Calculated properties

Calculations on hexagonal Ti₃Pt₃GeSi₂ [P6̄, hexagonal] with r2SCAN (remark: doubtful: it includes the strain energy of another functional's geometry) yield a formation enthalpy of -0.96 eV atom⁻¹.

With optB88-vdW, we obtain for trigonal Sn₂GeGa₅ [P3m1, trigonal] (remark: doubtful: it includes the strain energy of another functional's geometry) a formation enthalpy of 0.14 eV atom⁻¹.

Calculations on rhombohedral In₂PSb [R3m, rhombohedral] with PBEsol yield a formation enthalpy of -0.08 eV atom⁻¹.

With optB88-vdW, we obtain for trigonal MnZnSe₂ [P3̄m1, trigonal] a formation enthalpy of -0.43 eV atom⁻¹.

With PBE+U, we obtain for orthorhombic Gd₅Ge₂Sb₂ [Cmce, orthorhombic] a formation enthalpy of -0.95 eV atom⁻¹.

Calculations on tetragonal TiTaC₂ [P4/mmm, tetragonal] with LDA yield a formation enthalpy of -0.85 eV atom⁻¹.

Calculations on orthorhombic Hf₃Zr [Pmm2, orthorhombic] with PBE (remark: doubtful: it includes the strain energy of another functional's geometry) yield a formation enthalpy of 0.01 eV atom⁻¹.

Calculations on rhombohedral TiMoCN [R3m, rhombohedral] with PET-MAD-S 1.6 (machine-learned potential) yield a formation enthalpy of -0.89 eV atom⁻¹.

With PBE+U, we obtain for monoclinic RbTl₇Mn₂O₆ [C2/m, monoclinic] a formation enthalpy of -0.98 eV atom⁻¹.

Calculations on trigonal Ba₃Sn₂RuO₉ [P3̄m1, trigonal] with SevenNet-l3i5 (machine-learned potential) yield a formation enthalpy of -2.00 eV atom⁻¹.

With revPBE+D3(BJ), we obtain for tetragonal RbNaPb₂Br₆ [P4/mmm, tetragonal] (remark: doubtful: it includes the strain energy of another functional's geometry) a formation enthalpy of -1.29 eV atom⁻¹.

Calculations on tetragonal Pb₂BiNbO₆ [P4/mmm, tetragonal] with r2SCAN (remark: doubtful: it includes the strain energy of another functional's geometry) yield a formation enthalpy of -1.62 eV atom⁻¹.